{"formula": "Na3ScF2Cl4", "sg": "I4/mmm", "xc": "PET-MAD-S 1.6 (machine-learned potential)", "lowest zone-center optical phonon frequency (negative if imaginary) [cm⁻¹]": -59.32}